Computed values

WZrSe5 (I4mm, #107) (P = 1.5 GPa) was studied in GFN1-xTB (tight binding), where its electronic density of states near the Fermi level (within about 0.2 eV) equals 0.492 states/eV per atom.